Calculated properties

Task: estimate the PET-OMAD-S (machine-learned potential) result for Zn3CdBe3Se7 in R3m, #160.
Answer: second-order elastic constant C44 21.42 GPa, Poisson's ratio (Voigt–Reuss–Hill average) 0.311, v_L (polycrystal) 4.488 km s⁻¹, polycrystalline shear wave velocity 2.350 km s⁻¹ and Θ_D (elastic) 284.9 K

Q: What does LDA give for Al4Ga3InSb8 in R3m, #160?
A: The enthalpy of formation is -0.16 eV atom⁻¹.

Q: What does r2SCAN give for Zn4MoZr in F-43m, #216 ((111) plane strained biaxially by +0.5%) (remark: without LO-TO splitting)?
A: The ω_max(Γ) is 318 cm-1.

Q: What does MS1 give for NiPtRu2 in Pmm2, #25 (remark: doubtful: it includes the strain energy of another functional's geometry)?
A: The enthalpy of formation is 0.01 eV atom⁻¹.

Task: estimate the r2SCAN result for Ta3NbMo2C6 in P3m1.
Answer: mean atomic volume 10.9 Å³/atom

Q: What does PBEsol give for ZnY2GeO6 in R3, #146?
A: The m_e* is 0.47 m₀.

Q: What does PBEsol give for IrCrTa2 in P4/mmm, #123 ((001) plane strained biaxially by -3.6%)?
A: The mean atomic volume is 14.8 Å³/atom.

Task: estimate the r2SCAN result for SnFr2Cl4 in I4/mmm, #139.
Answer: directionally averaged hole effective mass (harmonic mean) 0.229 m₀

Task: estimate the OFR2 result for Y3MgN in Pm-3m, #221.
Answer: mean atomic volume 22.7 Å³/atom

Task: estimate the PBEsol result for InCuNi in Amm2, #38.
Answer: B_0 117 GPa

Q: What does DD-PBE0 give for titanium(II) fluoride (TiF2) in R3m, #160?
A: The theoretical energy band gap is 2.08 eV.

Task: estimate the PBEsol result for Tl2HgSiSe4 in I-42m (+3.6% shear strain between [110] and [001]) (remark: without LO-TO splitting).
Answer: ω_max(Γ) 386 cm-1

Task: estimate the r²SCAN+rVV10 result for orthorhombic nickel monogermanide in Pnma, #62 (+3% axial strain in the [010] direction).
Answer: N(E) within ~0.2 eV of E_F 0.293 states/eV per atom and uniaxial tensile stress (negative in compression) 3.747 GPa

Q: What does PBEsol give for Ti2Si3C5 in P3m1 (remark: doubtful)?
A: The static dielectric constant κ is 18.1.

Task: estimate the PBEsol result for PbAgSeF in P4/nmm, #129 (-1.5% equibiaxial strain in (001), other strain components zero).
Answer: lowest zone-centre optic mode frequency (negative when imaginary) 44.26 cm-1, relative permittivity ε_r (electronic contribution, averaged over directions) 10.50 and mean long-wavelength refractive index 3.240

Task: estimate the r²SCAN-L result for Nb2TiSi2C5 in P3m1, #156.
Answer: enthalpy of formation -0.13 eV atom⁻¹